Computed values

With DFT (r2SCAN), we obtain for an O atom (bonded to 4 In; 2.79 Å from the defect) at interstitial H (charge -1; as H on metal; nearest metals In at 1.9 Å, In at 2.0 Å, In at 2.2 Å, In at 3.2 Å and Zn at 3.3 Å) in a-InZnO (In:Zn = 5:1) (remark: such values missed their lab check; a learned potential made the glass; usually not the lowest form at this charge) a C_Q(¹⁷O) of 2.16 MHz and an EFG asymmetry parameter η of 0.64. Calculations on an O atom (bonded to 1 In, 1 Ga and 2 Zn; 2.57 Å from the defect) at interstitial H (charge +1; as a hydroxyl; nearest metals In at 2.3 Å, Zn at 2.4 Å, Zn at 2.4 Å, Ga at 2.7 Å and In at 2.8 Å) in amorphous InGaZnO4 cooled from the melt at 3 K/ps with LAK on r2SCAN geometries (remark: such values missed their lab check; a learned potential made the glass; includes a lasting rearrangement of the glass) yield a C_Q(¹⁷O) of -3.15 MHz. Calculations on an O atom (bonded to 1 In and 2 Ga at 1.88 to 2.17 Å) in amorphous mixed oxide of indium, gallium and zinc in the atomic proportions 2:3:1 (defect-free, quenched sample 2) with HSE06 on r2SCAN geometries (remark: such values missed their lab check; a learned potential made the glass) yield a C_Q(¹⁷O) of 5.06 MHz. With HSE06 on r2SCAN geometries, we obtain for an O atom (bonded to 3 Ga at 1.85 to 1.95 Å) in amorphous mixed oxide of indium, gallium and zinc in the atomic proportions 1:2:1 (defect-free, quenched sample 4) (remark: such values missed their lab check; a learned potential made the glass) a C_Q(¹⁷O) of 6.28 MHz. With HSE06 on r2SCAN geometries, we obtain for an O atom (bonded to 4 In at 2.10 to 2.27 Å) in amorphous mixed oxide of indium, gallium and zinc in the atomic proportions 4:1:1 (defect-free, quenched sample 3) (remark: such values missed their lab check; a learned potential made the glass) a C_Q(¹⁷O) of 1.60 MHz. With LAK on r2SCAN geometries, we obtain for an O atom (bonded to 1 Ga and 3 Zn; 2.83 Å from the defect) at an O vacancy (charge 0; the missing O was bonded to 2 Ga and 2 Zn; nearest metals Ga at 1.4 Å, Ga at 1.6 Å, Zn at 2.1 Å, Zn at 2.5 Å and Zn at 3.3 Å) in amorphous In-Ga-Zn oxide (In:Ga:Zn = 1:3:6) (remark: such values missed their lab check; a learned potential made the glass) a C_Q(¹⁷O) of -3.36 MHz. With HSE06 on r2SCAN geometries, we obtain for an O atom (bonded to 3 In and 1 Zn; 3.46 Å from the defect) at interstitial H (charge -1; as H on metal; nearest metals Ga at 1.8 Å, In at 1.8 Å, Zn at 2.9 Å, In at 3.0 Å and In at 3.3 Å) in amorphous mixed oxide of indium, gallium and zinc in the atomic proportions 3:1:2 (remark: such values missed their lab check; a learned potential made the glass; usually not the lowest form at this charge) a C_Q(¹⁷O) of 3.52 MHz. With HSE06 on r2SCAN geometries, we obtain for an O atom (bonded to 2 Ga and 2 Zn at 1.89 to 2.06 Å) in amorphous mixed oxide of indium, gallium and zinc in the atomic proportions 2:1:1 (defect-free, quenched sample 3) (remark: such values missed their lab check; a learned potential made the glass; the sign means little, as η is near 1) a C_Q(¹⁷O) of -2.24 MHz.